Ag3 As2 Ca3 P1 [P3] by PBE+D3 (remark: doubtful: it includes the strain energy of another functional's geometry) => total energy with respect to the P-62m-ordered phase -3.951 meV atom⁻¹